Within transition-state theory on rev-vdW-DF2//r2SCAN+rVV10 (no better than guessing on published processes), the initial uptake of tetraisopropoxohafnium after the inhibitor bis(dimethylamino)dimethylsilane (100 Pa; a layer with a one-molecule gap in each cell wherever it stays) on clean (111) surface of copper in comparison with amorphous SiO2 bearing 4.1 OH per square nanometer (under 10 Pa of precursor) (remark: this method missed its lab check on sticking probabilities; first steps on ideal surfaces, not a film's selectivity; one patch of a glass that a learned potential made; the limits are for a further step that takes 1 s or no time; the slab has a lower form; this approach missed its lab check on selectivity; uptake on Cu(111) may be too high; uptake on SiO2 may be too high) is found to have a lower limit of log10 of the uptake-rate ratio Cu(111)/SiO2 at 150 °C of -2.6, a lower limit of log10 of the uptake-rate ratio Cu(111)/SiO2 at 250 °C of -2.4, a log10(uptake rate on Cu(111) / uptake rate on SiO2) at 150 °C, upper limit of 0.2 and a log10(uptake rate on Cu(111) / uptake rate on SiO2) at 250 °C, upper limit of 0.8.